Ta single atom + V_S(top) + V_S(bottom), nearest pair, in free-standing 1T-SnS2 monolayer by r2SCAN+rVV10 (remark: this method missed its lab check) => transition-state energy of through-layer migration, adatom on the pristine layer as reference 0.37 eV